Simulation summary

Ni3RuSb3 [P6122, No. 178] / r2SCAN+rVV10 / magnetic moment 0.00 μB per atom
LuScFe8B2 [P6/mmm] / r2SCAN meta-GGA / shear modulus 91 GPa / Young's modulus 230 GPa
Sr2FeRuO6 [P1], (10-1) surface / r2SCAN meta-GGA (remark: may be polar) / surface energy 1.40 J/m²
Zr2Fe3Si [P63/mmc] / DFT (PBEsol) / theoretical band gap 0.00 eV
trizinc diphosphate [Fdd2, No. 43] / HSE06 hybrid DFT / theoretical least direct gap 5.60 eV
RbTiCdAs2 [Pmmn, No. 59] / r2SCAN meta-GGA / formation energy -0.67 eV per atom
Fe4Rh [I4/m, No. 87] / r2SCAN meta-GGA / shear modulus 77 GPa / Young's modulus 204 GPa
cubic Ni3B7O13Br boracite / r2SCAN meta-GGA / formation energy -2.19 eV per atom
Nb3Mo2C [P21/m] / r2SCAN meta-GGA / volume 15.1 Å³ per atom
CaCo2P2 [I4/mmm, No. 139], double counting: fixed, bands: pbesol, kelvin: 600 / PBEsol+DMFT at 600 K with a fixed double counting, paramagnetic / paramagnet's gap by DMFT 0.0 eV / mass enhancement by DMFT 1.62 / electronic heat capacity coefficient γ by DMFT, per formula unit 25.7 mJ/(mol K²) / paramagnet's largest lasting local moment along one axis by DMFT 0.34 μB / largest instantaneous local moment along one axis by DMFT 1.38 μB
Mg2ZrCr [P4/nmm, No. 129] / r2SCAN meta-GGA / largest atomic moment 3.14 μB / magnetisation 0.00 T / size of the spin polarisation at Fermi level 0.00 %
ZnHfO3 [Pc, No. 7] / r2SCAN meta-GGA / formation energy -2.90 eV per atom